Calculated properties

formula	space group	system	method	remark	result
Nb4Ru	#12	(110) surface, 12.7 Å thick	MACE-MPA-0 (machine-learned potential)	-	surface energy 2.4 J/m2
orthorhombic BeSiN2	-	niobium substitutional on silicon, 1-in-8 replacement	DFT-HSE06	doubtful: two programs disagree under PBEsol	largest spin moment on one atom 0.483 μB
Fe3H4O2F8	#12	neutral oxygen vacancy, 34-atom supercell, referenced to the pure elements	r²SCAN+rVV10	not the ground state	defect formation energy 3.7 eV
Ag2SnSTe2	#36	(100) surface, 6.6 Å thick	TASK	-	electron affinity 3.9 eV
VWGe4	#12	(110) surface, 12.2 Å thick	DFT-PBEsol	-	work function 4.9 eV
Ir4Rh4Zn4Al3In	#111	-	DFT-r2SCAN	-	density 12.34 g/cm³; mean distance to the nearest neighbour 2.586 Å; lattice constant a 6.015 Å; lattice constant c 6.092 Å; mean distance from Al to its 8 nearest neighbours 2.591 Å; mean distance from In to its 8 nearest neighbours 2.670 Å
Pd5PtAl2	#139	-	MACE-MPA-0 (machine-learned potential)	-	elastic Debye temperature 321.4 K
HfNbCN	P3m1	(11-20) surface, 6.2 Å film	r²SCAN+SOC	-	density of states within about 0.2 eV of the Fermi level 0.528 states/eV per atom